DFT results

71.8HfO₂–14.7Ta₂O₅–13.5Y₂O₃ glass (mol%) by r2SCAN+rVV10 (remark: a learned potential made the glass) -> mass density (ρ) 8.228 g/cm³, Young's modulus of elasticity 127.523 GPa, average number of nearest neighbors per cation 6.357, avg. bond length 2.125 angstrom, ΔE_form -3.592 eV per atom
29.3Y₂O₃–49.6SiO₂–21.1Al₂O₃ glass (mol%) by r2SCAN+rVV10 (remark: a learned potential made the glass) -> mass density (ρ) 3.801 g/cm³, Young's modulus of elasticity 104.983 GPa, average number of nearest neighbors per cation 5.086, avg. bond length 2.011 angstrom, ΔE_form -3.396 eV per atom
amorphous In54Sn37Ga9 oxide by r2SCAN+rVV10 (remark: a learned potential made the glass) -> mass density (ρ) 6.597 g/cm³, Young's modulus of elasticity 112.055 GPa, average number of nearest neighbors per cation 5.675, avg. bond length 2.105 angstrom, ΔE_form -1.787 eV per atom
Si₀.₅₃Y₀.₂₄Zr₀.₂₃O₁.₁₄₄N₀.₄₉ glass by r2SCAN+rVV10 (remark: a learned potential made the glass) -> mass density (ρ) 4.047 g/cm³, Young's modulus of elasticity 119.281 GPa, average number of nearest neighbors per cation 5.083, avg. bond length 2.021 angstrom, ΔE_form -2.716 eV per atom
glassy Fe₇₂B₁₅W₁₃ by r2SCAN (remark: a learned potential made the glass) -> mass density (ρ) 9.52 g/cm³
Al₀.₇₅Mg₀.₂₅O₁.₁₇₉N₀.₁₃₁ glass by r2SCAN+rVV10 (remark: a learned potential made the glass) -> mass density (ρ) 3.072 g/cm³, Young's modulus of elasticity 149.307 GPa, average number of nearest neighbors per cation 4.492, avg. bond length 1.869 angstrom, ΔE_form -2.945 eV per atom
53ZnO–30SnO₂–17SiO₂ glass (mol%) by r2SCAN+rVV10 (remark: a learned potential made the glass) -> mass density (ρ) 5.446 g/cm³, Young's modulus of elasticity 104.900 GPa, average number of nearest neighbors per cation 4.782, avg. bond length 1.971 angstrom, ΔE_form -1.920 eV per atom
amorphous Hf76Sr24 oxynitride with 16% N by r2SCAN+rVV10 (remark: a learned potential made the glass) -> mass density (ρ) 8.273 g/cm³, Young's modulus of elasticity 117.265 GPa, average number of nearest neighbors per cation 6.153, avg. bond length 2.239 angstrom, ΔE_form -3.302 eV per atom